DFT results

rev-vdW-DF2 run on amorphous InGaZnO4 surface model (OH coverage = 6.9 nm⁻²), band of the umbrella of CH3 bonded to C (3 modes per cell) at the reacting site before the step O-SiH2(NHtBu)* + H2O → O-SiH2(OH)* + tBuNH2 (earlier: SiH2(NHtBu)2 binds at O-H and loses NHtBu as tBuNH2), cell area 1.2 nm² (remark: such values missed their lab check in r2SCAN+rVV10; one small patch, and a learned potential made the glass) finished: intensity-weighted mean harmonic frequency = 1356 1/cm
optB88-vdW//rev-vdW-DF2 run on reaction Ru(tmm)(CO)3* → Ru(CO)3* + tmm* on Al-terminated RuAl(100) precovered with 5.0 C2H5 per nm², 1.61 nm² cell, tmm: trimethylenemethane (remark: the same calculation in rev-vdW-DF2 missed its lab check on clean surfaces' barriers; DFT didn't follow the whole path; it binds differently on the clean surface; the clean surface's value is doubtful) finished: change in transition-state energy from the clean surface, with both energies relative to the gas = 2.56 eV
r²SCAN run on cubic intermetallic OsAl (space group Pm-3m), suspended 0.8 nm diameter [110]-oriented nanowire, 16 atoms per unit cell, composition Al8Os8, T = 300 K, transport along the wire axis (remark: not checked against measurements; partly reconstructed from the ideal cut; magnetic here, unlike the bulk, perhaps spuriously; functionals differ widely on its moments; its moments gain little, and may vanish with more k-points) finished: G_ball = 4.30 G₀, Sharvin conductance per unit cross section GSh/A = 0.655 ×10¹⁵ S/m², specific ballistic conductance (G/A) divided by its bulk value = 0.482, conductivity normalised by its bulk value at the same constant τ = 0.274, percentage of ballistic conductance carried by majority-spin electrons = 43 %
ωB97M-V//ωB97X-D3(BJ) run on reaction of gaseous SiHCl3 with Si(CH3)3(N(CH3)2) to give SiHCl2N(CH3)2 and SiCl(CH3)3 (remark: not checked against measurements; part of the path wasn't followed, so the barrier may be higher) finished: activation enthalpy at 298 K relative to the separated reactants on the singlet surface = 82.6 kJ mol⁻¹